1. monoclinic TaMg₂N₃ (space group C2/c, #15), Se at the N position (next to 3 Mg and 2 Ta), 1 of 24 replaced: r2SCAN meta-GGA unit cell dimension a 9.624 Å, lattice constant b 6.214 Å, unit cell dimension c 5.741 Å, average bond length at the dopant site (5 nearest neighbors) 2.444 Å, volumetric strain based on volume per atom 3.234 %
2. orthorhombic Ga₄Pd₃IrCa₂ (space group C222, #21), Cd at the Ga position (site 1 of 3), 1 of 12 replaced: r2SCAN meta-GGA unit cell dimension a 5.989 Å, lattice constant b 6.020 Å, unit cell dimension c 10.42 Å, average bond length at the dopant site (4 nearest neighbors) 2.683 Å, volumetric strain based on volume per atom 1.192 %